{"compound": "K2ZrTaO6", "space_group": "Fm-3m", "method": "rSCAN", "remark": "doubtful: it includes the strain energy of another functional's geometry", "enthalpy of formation [eV per atom]": -2.8}
{"compound": "LiHfPd2", "space_group": "Fm-3m", "method": "DFT-HSE06", "enthalpy of formation [eV per atom]": -0.7}
{"compound": "SnHg5Se3TeS2", "space_group": "Cm", "method": "DFT-r2SCAN", "remark": "doubtful: it includes the strain energy of another functional's geometry", "enthalpy of formation [eV per atom]": -0.2}
{"compound": "PbBi2Ta2O9", "space_group": "I4/mmm", "method": "SCAN", "enthalpy of formation [eV per atom]": -2.2}